DFT results

compound & space group & functional & remark & result \\
\hline
YCs4F7 & C2/m & HSE06 & - & computed smallest direct band-gap energy E_g,dir 7.00 eV; computed band gap including spin-orbit coupling 6.91 eV \\
C13H15FN2O3 & P-1 & HSE06 & - & computed smallest direct band-gap energy E_g,dir 3.46 eV; computed band gap including spin-orbit coupling 3.46 eV \\
BiFrO2 & C2/c & HSE06 & - & computed smallest direct band-gap energy E_g,dir 3.46 eV; computed band gap including spin-orbit coupling 3.38 eV; computed minimum direct band gap with spin-orbit coupling 3.39 eV \\
Ac2TbRb3Se6 & C2/m & HSE06 & 4f levels left out & computed smallest direct band-gap energy E_g,dir 3.34 eV; computed band gap including spin-orbit coupling 2.94 eV; computed minimum direct band gap with spin-orbit coupling 3.25 eV \\
NaSr2BiS4 & Imma & HSE06 & - & computed smallest direct band-gap energy E_g,dir 2.70 eV; computed band gap including spin-orbit coupling 2.06 eV; computed minimum direct band gap with spin-orbit coupling 2.13 eV \\
BaAs2Te4 & Fdd2 & HSE06 & - & computed smallest direct band-gap energy E_g,dir 1.15 eV; computed band gap including spin-orbit coupling 0.82 eV; computed minimum direct band gap with spin-orbit coupling 1.08 eV \\
EuRbFr2F6 & Fm-3m & HSE06 & - & computed smallest direct band-gap energy E_g,dir 5.30 eV \\
C4N4Te & P212121 & r²SCAN+rVV10 & - & computed smallest direct band-gap energy E_g,dir 1.67 eV; computed band gap including spin-orbit coupling 1.68 eV \\
Li2AcBS4 & I-42m & HSE06 & - & computed smallest direct band-gap energy E_g,dir 2.83 eV; computed band gap including spin-orbit coupling 2.84 eV; computed minimum direct band gap with spin-orbit coupling 2.84 eV \\
CeThN2Te & I4mm & HSE06 & - & computed smallest direct band-gap energy E_g,dir 1.67 eV; computed band gap including spin-orbit coupling 1.26 eV; computed minimum direct band gap with spin-orbit coupling 1.30 eV \\
C8H12Cl4N4S2Zn & P-1 & HSE06 & - & computed smallest direct band-gap energy E_g,dir 4.29 eV; computed band gap including spin-orbit coupling 4.09 eV \\
Ac2HgPuO8 & P2/m & HSE06 & - & computed smallest direct band-gap energy E_g,dir 1.76 eV \\
Co2BaCsBr8 & P-1 & HSE06 & - & computed smallest direct band-gap energy E_g,dir 1.15 eV \\
Pr3NbO7 & Cmcm & r2SCAN & 4f levels left out & computed smallest direct band-gap energy E_g,dir 3.33 eV \\
RbBrO4 & Pnma & HSE06 & - & computed smallest direct band-gap energy E_g,dir 5.74 eV; computed band gap including spin-orbit coupling 5.73 eV \\
CsIn3 & I-4m2 & GW (G₀W₀@HSE06) & - & computed smallest direct band-gap energy E_g,dir 0.47 eV; quasiparticle renormalization factor Z at the VBM 0.76; renormalisation factor Z at the conduction-band minimum 0.76; computed band gap including spin-orbit coupling 0.29 eV; computed minimum direct band gap with spin-orbit coupling 0.45 eV \\
TiHfPb2O6 & I4mm & HSE06 & - & computed smallest direct band-gap energy E_g,dir 3.87 eV; computed band gap including spin-orbit coupling 3.13 eV; computed minimum direct band gap with spin-orbit coupling 3.57 eV \\
FeLi6Br6Cl2 & I4/mmm & HSE06 & - & computed smallest direct band-gap energy E_g,dir 3.86 eV \\
HgBa2B2S6 & C2/m & HSE06 & - & computed smallest direct band-gap energy E_g,dir 1.31 eV; computed band gap including spin-orbit coupling 1.17 eV; computed minimum direct band gap with spin-orbit coupling 1.30 eV \\
RbAlCrF6 & Imma & r²SCAN+U & - & computed smallest direct band-gap energy E_g,dir 1.79 eV \\
Rh3Na2O6 & C2/m & HSE06 & - & computed smallest direct band-gap energy E_g,dir 0.38 eV \\
VAlO4 & C2221 & GW (G₀W₀@r²SCAN) & - & computed smallest direct band-gap energy E_g,dir 6.49 eV; quasiparticle renormalization factor Z at the VBM 0.75; renormalisation factor Z at the conduction-band minimum 0.75 \\
Mo2InAgO8 & C2 & HSE06 & - & computed smallest direct band-gap energy E_g,dir 0.22 eV \\
Sr9H14O2 & P-3 & r2SCAN & - & computed smallest direct band-gap energy E_g,dir 3.26 eV \\
LaCmS3 & Pnma & HSE06 & - & computed smallest direct band-gap energy E_g,dir 1.66 eV; computed band gap including spin-orbit coupling 1.57 eV \\
MgIn2Br3Cl & Immm & HSE06 & - & computed smallest direct band-gap energy E_g,dir 3.28 eV; computed band gap including spin-orbit coupling 3.25 eV \\
NaMg2TiF8 & Cmmm & HSE06 & - & computed smallest direct band-gap energy E_g,dir 3.35 eV \\
PdZnSr2O5 & Cmc21 & HSE06 & - & computed smallest direct band-gap energy E_g,dir 2.41 eV; computed band gap including spin-orbit coupling 1.92 eV \\
V2KCs2F7 & I4/mmm & HSE06 & - & computed smallest direct band-gap energy E_g,dir 3.63 eV \\
NpLiKCl5 & C2/c & HSE06 & - & computed smallest direct band-gap energy E_g,dir 3.68 eV \\
UAcK2S4 & P2/m & HSE06 & - & computed smallest direct band-gap energy E_g,dir 1.02 eV \\
LaCs3I6 & P42/m & HSE06 & - & computed smallest direct band-gap energy E_g,dir 4.27 eV; computed band gap including spin-orbit coupling 3.94 eV; computed minimum direct band gap with spin-orbit coupling 3.94 eV \\